DFT results

With r²SCAN, we obtain for the (10-10) facet of α-Dy (top layer Dy, then Dy) (remark: 4f moments left out) a magnetization integrated within the sphere around each topmost Dy atom of 0.22 Bohr magnetons.
Calculations on the (001) surface of Sr2RuO5 in Pnma (ending in Sr over O) with r²SCAN yield a magnetization integrated within the sphere around each topmost Ru atom of 0.93 Bohr magnetons.
With r²SCAN, we obtain for the (001) facet of perovskite CaMoO3 (top layer 2 O, then O) a magnetization integrated within the sphere around each topmost Mo atom of 0.75 Bohr magnetons.
With r²SCAN, we obtain for the (001) facet of Ag2P2O7 in C2/m (top layer half a plane of Ag, then 2 O) a magnetization integrated within the sphere around each topmost Ag atom of 0.40 Bohr magnetons.
With r²SCAN, we obtain for the (20-1) facet of Y2Co in C2/m (top layer Y, then Y and Co) a magnetization integrated within the sphere around each topmost Co atom of 1.28 Bohr magnetons.
With r²SCAN+U, we obtain for the (101) facet of Na4CoO4 in P-1 (top layer Na, then NaO) a magnetization integrated within the sphere around each topmost O atom of 0.39 Bohr magnetons and a magnetization integrated within the sphere around each topmost Co atom of 2.99 Bohr magnetons.
With r²SCAN+U, we obtain for the (110) facet of CaFeO2 in P-42_1m (top layer half a plane of Fe, then O) a magnetization integrated within the sphere around each topmost Fe atom of 3.17 Bohr magnetons.
Calculations on the (100) facet of Fe5C2 in C2/c (top layer half a plane of Fe, then Fe and C) with r²SCAN yield a magnetization integrated within the sphere around each topmost Fe atom of 2.46 Bohr magnetons.
Calculations on the (101) facet of PdPt2F9 in C2 (top layer PtF2, then F) with r²SCAN yield a magnetization integrated within the sphere around each topmost Pd atom of 0.09 Bohr magnetons.
With r²SCAN+rVV10, we obtain for the (111) surface of UP2S7 in Fddd (ending in half a plane of S over half a plane of S and S) a magnetization integrated within the sphere around each topmost U atom of 1.89 Bohr magnetons.
With r²SCAN, we obtain for the (110) facet of TiFe4Sn in F-43m (top layer half a plane of Fe, then TiFe2Sn) a magnetization integrated within the sphere around each topmost Fe atom of 2.94 Bohr magnetons and a magnetization integrated within the sphere around each topmost Ti atom of 1.23 Bohr magnetons.
With r²SCAN, we obtain for the (101) surface of tetragonal Fe2B in I4/mcm (ending in Fe over B) a magnetization integrated within the sphere around each topmost Fe atom of 2.77 Bohr magnetons.
With r²SCAN, we obtain for the (10-11) facet of Co5Ni in P-62m (top layer half a plane of Co, then Co, Co and Ni) a magnetization integrated within the sphere around each topmost Co atom of 2.10 Bohr magnetons and a magnetization integrated within the sphere around each topmost Ni atom of 0.81 Bohr magnetons.
With r²SCAN, we obtain for the (10-10) facet of Ba2InRuO6 in P-3m1 (top layer BaO (out of Ba2InRuO), then 2 O, BaInRu (out of Ba2InRuO) and O) a magnetization integrated within the sphere around each topmost Ru atom of 1.36 Bohr magnetons.
With r²SCAN, we obtain for the (110) facet of Y2FeGaC in P4/mmm (top layer half a plane of Y, then FeGaC) a magnetization integrated within the sphere around each topmost Fe atom of 2.21 Bohr magnetons.
With r²SCAN, we obtain for the (20-1) facet of Mn3Au11 in C2/m (top layer half a plane of Au, then half a plane of Au, half a plane of Au, Au, Au and Mn) a magnetization integrated within the sphere around each topmost Mn atom of 4.31 Bohr magnetons.
Calculations on the (100) facet of spinel Ni3O4 (top layer half a plane of Ni, then Ni2O4) with r²SCAN yield a magnetization integrated within the sphere around each topmost Ni atom of 1.39 Bohr magnetons.
Calculations on the (001) facet of brannerite-type MnV2O6 (top layer O, then V) with r²SCAN+U yield a magnetization integrated within the sphere around each topmost Mn atom of 4.09 Bohr magnetons.
Calculations on the (101) facet of GdCo2Si2 in I4/mmm (top layer half a plane of Gd, then Co) with r²SCAN yield a magnetization integrated within the sphere around each topmost Gd atom of 7.11 Bohr magnetons.
With r²SCAN, we obtain for the (20-1) facet of Cr2VS4 in C2/m (top layer S, then Cr) a magnetization integrated within the sphere around each topmost Cr atom of 2.57 Bohr magnetons and a magnetization integrated within the sphere around each topmost V atom of 2.15 Bohr magnetons.
With r²SCAN+U, we obtain for the (10-10) facet of CsV(SO4)2 in P-3 (top layer O, then SO) a magnetization integrated within the sphere around each topmost V atom of 1.55 Bohr magnetons.
Calculations on the (011) facet of Co2FeO4 in Imma (top layer half a plane of Fe, then Co) with r²SCAN+U yield a magnetization integrated within the sphere around each topmost Fe atom of 3.18 Bohr magnetons and a magnetization integrated within the sphere around each topmost Co atom of 2.48 Bohr magnetons.
With r²SCAN, we obtain for the (010) facet of Ca2CuF8 in C2/m (top layer 2 F, then Ca2CuF4) a magnetization integrated within the sphere around each topmost Cu atom of 0.56 Bohr magnetons.
Calculations on the (101) facet of Mo4CrSi3 in I4/mcm (top layer Mo, then Si) with r²SCAN yield a magnetization integrated within the sphere around each topmost Cr atom of 3.09 Bohr magnetons.
Calculations on the (001) surface of PbFe2(AsO4)2(OH)2 in C2/m (ending in half a plane of PbO2 over As) with r²SCAN+U yield a magnetization integrated within the sphere around each topmost Fe atom of 4.00 Bohr magnetons.
With r²SCAN, we obtain for the (100) facet of Y2Cu2O5 in Pnma (top layer CuO2, then CuO2 and Y4O2) a magnetization integrated within the sphere around each topmost Cu atom of 0.47 Bohr magnetons.
Calculations on the (0001) surface of CaScIrO6 in P-31c (ending in half a plane of Ca over 3 O) with r²SCAN yield a magnetization integrated within the sphere around each topmost Ir atom of 0.66 Bohr magnetons.
Calculations on the (100) facet of pyroxmangite (MnSiO3) in P-1 (top layer O (out of MnO3), then Mn (out of MnO), O (out of MnO), MnO2 (out of MnO3) and Si) with r²SCAN+U yield a magnetization integrated within the sphere around each topmost Mn atom of 3.85 Bohr magnetons.
With r²SCAN+U, we obtain for the (10-1) facet of Ca2CoSbO6 in P2_1/c (top layer 2 O, then O) a magnetization integrated within the sphere around each topmost Co atom of 2.70 Bohr magnetons.
With r²SCAN, we obtain for the (101) facet of Ni4Ir3 in I4/mmm (top layer half a plane of Ni, then half a plane of Ir, half a plane of Ni, Ir, Ni and Ni) a magnetization integrated within the sphere around each topmost Ni atom of 0.96 Bohr magnetons and a magnetization integrated within the sphere around each topmost Ir atom of 0.67 Bohr magnetons.
Calculations on the (110) surface of A15 V3Au in Pm-3n (ending in half a plane of Au over V) with r²SCAN yield a magnetization integrated within the sphere around each topmost V atom of 2.09 Bohr magnetons.
With r²SCAN+U, we obtain for the (111) surface of double perovskite Ba2MnMoO6 in Fm-3m (ending in half a plane of Mn over BaO3) a magnetization integrated within the sphere around each topmost Mn atom of 3.72 Bohr magnetons.